First-principles data

When Y2CS (space group C2/m) is calculated with HSE06, the calculated band gap is 0.0 eV.
When Bi4MoTeO12 (space group P2_1) is calculated with HSE06, the calculated band gap is 3.0 eV.
We ran DD-r2SCANH with spin-orbit coupling on alpha-TaO(PO4) and found that its calculated band gap is 6.7 eV.
When CaAl2Si2As2 (space group R-3m) is calculated with HSE06, the calculated band gap is 0.7 eV.